Simulation summary

Calculations on the (10-10) surface plane of LaCuZn4 (P-6m2) with DFT (r2SCAN) (remark: on the LaZn side of (10−10), next to La and Zn) yield an Ea(N2(g) dissociative adsorption, r2SCAN) of 0.01 eV, a kinetic barrier to dissociation of surface-bound N2 with the r2SCAN meta-GGA of 0.73 eV, a N2 dissociation TS energy (r2SCAN) of 0.01 eV and a r²SCAN co-adsorption energy of adjacent N2 fragments of -1.54 eV.

With DFT (r2SCAN), we obtain for the (0001) surface plane of Li24MgZn7P4 (P3m1) (remark: on the first side of (0001), with the saddle 0.04 eV below the gas) an Ea(N2(g) dissociative adsorption, r2SCAN) of 0.00 eV.

With DFT (r2SCAN), we obtain for the (11-1) surface plane of V7S8 (C2/m) (remark: on the V side of (11−1), next to V) an Ea(N2(g) dissociative adsorption, r2SCAN) of 1.22 eV, a kinetic barrier to dissociation of surface-bound N2 with the r2SCAN meta-GGA of 2.45 eV, a N2 dissociation TS energy (r2SCAN) of 1.220 eV and a r²SCAN co-adsorption energy of adjacent N2 fragments of 0.05 eV.

With DFT (r2SCAN), we obtain for the (010) surface plane of La2PbBi (Cmcm) (remark: on the La side of (010), next to La and Pb) an Ea(N2(g) dissociative adsorption, r2SCAN) of 0.76 eV and a r²SCAN co-adsorption energy of adjacent N2 fragments of -1.66 eV.

Calculations on the (112) surface plane of Dy2Ni2Sn (Immm) with DFT (r2SCAN) (remark: on (112), with the saddle 0.38 eV below the gas) yield an Ea(N2(g) dissociative adsorption, r2SCAN) of 0.00 eV.

With DFT (r2SCAN), we obtain for the (120) surface of HfMoCo2Si2 (Pmn21) (remark: on (120), next to Co, Hf, Mo and Si) an Ea(N2(g) dissociative adsorption, r2SCAN) of 0.02 eV, a kinetic barrier to dissociation of surface-bound N2 with the r2SCAN meta-GGA of 1.11 eV, a N2 dissociation TS energy (r2SCAN) of 0.02 eV and a r²SCAN co-adsorption energy of adjacent N2 fragments of -1.16 eV.

Calculations on the (011) surface plane of Y2CoCuGa2 (Pmc21) with DFT (r2SCAN) (remark: on the second side of (011), with the saddle 0.58 eV below the gas) yield an Ea(N2(g) dissociative adsorption, r2SCAN) of 0.00 eV.

Calculations on the (0001) surface of TiAl12 (P63/m) with DFT (r2SCAN) (remark: on (0001), next to Al and Ti) yield an Ea(N2(g) dissociative adsorption, r2SCAN) of 0.28 eV, a N2 dissociation TS energy (r2SCAN) of 0.28 eV and a r²SCAN co-adsorption energy of adjacent N2 fragments of -3.15 eV.